Computed values

CaSO3 (space group P21/c), at 600 K by DFT (r2SCAN) => phonon frequency at which cumulative κ<sub>lat</sub> reaches 50% of the total 71 cm^-1, phonon frequency at which cumulative κ<sub>lat</sub> reaches 90% of the total 204 cm^-1
BeSiP2 (space group I-42d), at 600 K by DFT (r2SCAN) => phonon frequency at which cumulative κ<sub>lat</sub> reaches 50% of the total 85 cm^-1, phonon frequency at which cumulative κ<sub>lat</sub> reaches 90% of the total 207 cm^-1
CaMg<sub>3</sub>Si<sub>4</sub>O<sub>12</sub> (space group C2), T/K = 300 by DFT (r2SCAN) => phonon frequency at which cumulative κ<sub>lat</sub> reaches 50% of the total 90 cm^-1, phonon frequency at which cumulative κ<sub>lat</sub> reaches 90% of the total 283 cm^-1
cubic antiperovskite Sr<sub>3</sub>BiN, T/K = 600 by r²SCAN+rVV10 => phonon frequency at which cumulative κ<sub>lat</sub> reaches 50% of the total 65 cm^-1, phonon frequency at which cumulative κ<sub>lat</sub> reaches 90% of the total 293 cm^-1
ordered CuAlTe<sub>1.5</sub>S<sub>0.5</sub> (space group C2), T/K = 300 by r²SCAN+rVV10 => phonon frequency at which cumulative κ<sub>lat</sub> reaches 50% of the total 34 cm^-1, phonon frequency at which cumulative κ<sub>lat</sub> reaches 90% of the total 64 cm^-1
NaBaBi (space group P-62m), T/K = 300 by r²SCAN+rVV10 => phonon frequency at which cumulative κ<sub>lat</sub> reaches 50% of the total 37 cm^-1, phonon frequency at which cumulative κ<sub>lat</sub> reaches 90% of the total 62 cm^-1
RuO2F (space group Pnna), at 600 K by DFT (r2SCAN) => phonon frequency at which cumulative κ<sub>lat</sub> reaches 50% of the total 61 cm^-1, phonon frequency at which cumulative κ<sub>lat</sub> reaches 90% of the total 216 cm^-1
CrPSeS<sub>3</sub> (space group C2/m), T/K = 300 by r²SCAN+rVV10 => phonon frequency at which cumulative κ<sub>lat</sub> reaches 50% of the total 48 cm^-1, phonon frequency at which cumulative κ<sub>lat</sub> reaches 90% of the total 112 cm^-1
Rb<sub>3</sub>P<sub>6</sub>N<sub>11</sub> (space group P4<sub>1</sub>32), T/K = 600 by DFT (r2SCAN) => phonon frequency at which cumulative κ<sub>lat</sub> reaches 50% of the total 84 cm^-1, phonon frequency at which cumulative κ<sub>lat</sub> reaches 90% of the total 676 cm^-1
Cd<sub>2</sub>OSe (space group Pnma), T/K = 300 by DFT (r2SCAN) => phonon frequency at which cumulative κ<sub>lat</sub> reaches 50% of the total 42 cm^-1, phonon frequency at which cumulative κ<sub>lat</sub> reaches 90% of the total 162 cm^-1
Ca<sub>2</sub>GeO<sub>4</sub> (space group Fddd), T/K = 600 by DFT (r2SCAN) => phonon frequency at which cumulative κ<sub>lat</sub> reaches 50% of the total 74 cm^-1, phonon frequency at which cumulative κ<sub>lat</sub> reaches 90% of the total 212 cm^-1
K<sub>3</sub>Gd(PO<sub>4</sub>)<sub>2</sub> (space group P2<sub>1</sub>/m), T/K = 300 by DFT (r2SCAN) => phonon frequency at which cumulative κ<sub>lat</sub> reaches 50% of the total 53 cm^-1, phonon frequency at which cumulative κ<sub>lat</sub> reaches 90% of the total 179 cm^-1
KCrSnS<sub>4</sub> (space group Pm), T/K = 300 by DFT (r2SCAN) => phonon frequency at which cumulative κ<sub>lat</sub> reaches 50% of the total 48 cm^-1, phonon frequency at which cumulative κ<sub>lat</sub> reaches 90% of the total 172 cm^-1
Co<sub>2</sub>TeO<sub>6</sub> (space group P4<sub>2</sub>/mnm), T/K = 600 by r²SCAN+U => phonon frequency at which cumulative κ<sub>lat</sub> reaches 50% of the total 122 cm^-1, phonon frequency at which cumulative κ<sub>lat</sub> reaches 90% of the total 274 cm^-1
Li8PbO6 (space group R-3), at 300 K by DFT (r2SCAN) => phonon frequency at which cumulative κ<sub>lat</sub> reaches 50% of the total 60 cm^-1, phonon frequency at which cumulative κ<sub>lat</sub> reaches 90% of the total 175 cm^-1
MgMo<sub>2</sub>O<sub>5</sub> (space group Cmcm), T/K = 300 by r²SCAN+U => phonon frequency at which cumulative κ<sub>lat</sub> reaches 50% of the total 66 cm^-1, phonon frequency at which cumulative κ<sub>lat</sub> reaches 90% of the total 295 cm^-1
Lu<sub>3</sub>CuO<sub>6</sub> (space group P-1), T/K = 600 by DFT (r2SCAN) => phonon frequency at which cumulative κ<sub>lat</sub> reaches 50% of the total 45 cm^-1, phonon frequency at which cumulative κ<sub>lat</sub> reaches 90% of the total 177 cm^-1
CaYCuTeS<sub>2</sub> (space group Cmcm), T/K = 600 by DFT (r2SCAN) => phonon frequency at which cumulative κ<sub>lat</sub> reaches 50% of the total 46 cm^-1, phonon frequency at which cumulative κ<sub>lat</sub> reaches 90% of the total 112 cm^-1
LuYO<sub>2</sub>(O<sub>2</sub>) (space group Cm), T/K = 300 by DFT (r2SCAN) => phonon frequency at which cumulative κ<sub>lat</sub> reaches 50% of the total 75 cm^-1, phonon frequency at which cumulative κ<sub>lat</sub> reaches 90% of the total 184 cm^-1
MnTeSe<sub>4</sub> (space group C2/m), T/K = 300 by r²SCAN+rVV10 => phonon frequency at which cumulative κ<sub>lat</sub> reaches 50% of the total 46 cm^-1, phonon frequency at which cumulative κ<sub>lat</sub> reaches 90% of the total 105 cm^-1
NiB (space group Cmcm), at 600 K by DFT (r2SCAN) => phonon frequency at which cumulative κ<sub>lat</sub> reaches 50% of the total 121 cm^-1, phonon frequency at which cumulative κ<sub>lat</sub> reaches 90% of the total 217 cm^-1
Ca<sub>5</sub>Ga<sub>6</sub>O<sub>14</sub> (space group Cmc2<sub>1</sub>), T/K = 600 by DFT (r2SCAN) => phonon frequency at which cumulative κ<sub>lat</sub> reaches 50% of the total 48 cm^-1, phonon frequency at which cumulative κ<sub>lat</sub> reaches 90% of the total 222 cm^-1
CaLa<sub>4</sub>Si<sub>3</sub>O<sub>13</sub> (space group P6<sub>3</sub>), T/K = 600 by DFT (r2SCAN) => phonon frequency at which cumulative κ<sub>lat</sub> reaches 50% of the total 46 cm^-1, phonon frequency at which cumulative κ<sub>lat</sub> reaches 90% of the total 245 cm^-1
NiTiTeO₆ (space group No. 163), temp. 600 K by r²SCAN+U => phonon frequency at which cumulative κ<sub>lat</sub> reaches 50% of the total 72 cm^-1, phonon frequency at which cumulative κ<sub>lat</sub> reaches 90% of the total 254 cm^-1